First-principles data

crystal & case & functional & remark & thermochemical threshold energy at 0 K [eV] \\
\hline
the gas-phase dissociative ionization e⁻ + BMe3(OH2) → BMe3 + H2O⁺ + 2 e⁻ & - & r2SCAN-D4//ωB97X-D3(BJ) & not checked against measurements & 12.42 \\
the gas-phase dissociative ionization e⁻ + Fe(chd)(CO)2 → Fe(CO)2⁺ + chd + 2 e⁻ & chd: 1,3-cyclohexadiene & ωB97M-V//ωB97X-D3(BJ) & not checked against measurements; a ground state's spin is unsure & 8.02 \\
dissociative electron ionisation of an isolated B(NH2)3 molecule into B(NH2)2⁺, neutral NH2 and 2 outgoing electrons & - & PBE0-D3(BJ)//ωB97X-D3(BJ) & not checked against measurements & 11.08 \\
gas-phase dipolar dissociation e⁻ + Sn(O2CH) → Sn⁺ + O2CH⁻ + e⁻ & - & CCSD(T)//ωB97X-D3(BJ) & not checked against measurements & 7.77 \\
the gas-phase dissociative ionization e⁻ + InCl(NEtMe) → In(NEtMe) + Cl⁺ + 2 e⁻ & - & B2GP-PLYP-D3(BJ)//ωB97X-D3(BJ) & not checked against measurements & 15.24 \\
gas-phase ion-pair formation e⁻ + AsCl2(OEt) → AsCl2⁻ + OEt⁺ (rearranged) + e⁻ & - & B2GP-PLYP-D3(BJ)//ωB97X-D3(BJ) & not checked against measurements; a ground state's spin is unsure & 7.81 \\
gas-phase ion-pair formation e⁻ + SiMe(NHMe) → Si(NHMe)⁺ + CH3⁻ + e⁻ & - & r2SCAN-D4//ωB97X-D3(BJ) & not checked against measurements & 9.81 \\
gas-phase dissociative electron attachment e⁻ + PEt → P⁻ + C2H5 & - & PBE0-D3(BJ)//ωB97X-D3(BJ) & not checked against measurements & 1.89 \\
the gas-phase dissociative ionization e⁻ + CrH → Cr⁺ + H + 2 e⁻ & - & CCSD(T)//ωB97X-D3(BJ) & not checked against measurements & 9.00 \\
gas-phase dissociative ionization e⁻ + AlMe(OEt) → AlMe⁺ + OEt + 2 e⁻ & - & CCSD(T)//ωB97X-D3(BJ) & not checked against measurements; a structure keeps a stray imaginary mode & 11.22 \\
electron-induced dipolar dissociation of gaseous AsH(SiH3) into H⁻ and rearranged As(SiH3)⁺ & - & r2SCAN-D4//ωB97X-D3(BJ) & not checked against measurements & 10.55 \\
gas-phase dissociative electron attachment e⁻ + Mo(PhEt)(CO)3 → Mo(PhEt)(CO)2⁻ + CO & PhEt: ethylbenzene & ωB97M-V//ωB97X-D3(BJ) & not checked against measurements & 1.06 \\
electron-attachment-induced cleavage of vapor-phase RhClBr into neutral RhBr and the atomic chlorine anion & - & ωB97M-V//ωB97X-D3(BJ) & not checked against measurements & -0.61 \\
gas-phase DEA channel Os(OH)4 + e⁻ → Os(OH)3 + OH⁻ & - & CCSD(T)//ωB97X-D3(BJ) & not checked against measurements; a ground state's spin is unsure & 1.38 \\
the gas-phase dissociative ionization e⁻ + CHCl=CHCl → CHClCH⁺ (rearranged) + Cl + 2 e⁻ & parent molecule: (Z)-1,2-dichloroethylene & CCSD(T)//ωB97X-D3(BJ) & - & 12.01 \\
gas-phase dissociative ionization e⁻ + ZnMe2(py) → ZnMe2⁺ + pyridine + 2 e⁻ & py: pyridine & B2GP-PLYP-D3(BJ)//ωB97X-D3(BJ) & not checked against measurements & 9.31 \\
gas-phase ion-pair formation e⁻ + iPrCpH → iPrCp⁺ (rearranged) + H⁻ + e⁻ & parent molecule: 1-isopropylcyclopentadiene & PBE0-D3(BJ)//ωB97X-D3(BJ) & not checked against measurements & 9.68 \\
gas-phase DEA channel Ca(OH)2 + e⁻ → Ca(OH) + OH⁻ & - & B2GP-PLYP-D3(BJ)//ωB97X-D3(BJ) & not checked against measurements & 2.84 \\
gas-phase DEA channel Lu(OH)2 + e⁻ → Lu(OH) + OH⁻ & - & ωB97M-V//ωB97X-D3(BJ) & not checked against measurements & 2.66 \\
gas-phase ion-pair formation e⁻ + Mo(O)MeCl → MoOCl⁺ + CH3⁻ + e⁻ & - & CCSD(T)//ωB97X-D3(BJ) & not checked against measurements; some of this molecule's thresholds have a large triples correction & 11.05 \\
gas-phase reaction e + AuCl(PH3) → Au(PH3) + Cl⁺ + 2e & - & ωB97M-V//ωB97X-D3(BJ) & not checked against measurements & 17.48 \\
the gas-phase ion-pair formation e⁻ + RhMe → Rh⁺ + CH3⁻ + e⁻ & - & PBE0-D3(BJ)//ωB97X-D3(BJ) & not checked against measurements; a ground state's spin is unsure; an atom's spin-orbit lowering may be too small & 9.93 \\
the gas-phase ion-pair formation e⁻ + GaCl(OEt) → Ga(OEt)⁺ + Cl⁻ + e⁻ & - & r2SCAN-D4//ωB97X-D3(BJ) & not checked against measurements & 7.60 \\
gas-phase dissociative electron attachment e⁻ + LaCp2 → LaCp⁻ + Cp & - & B2GP-PLYP-D3(BJ)//ωB97X-D3(BJ) & not checked against measurements; spin-contaminated & 3.89 \\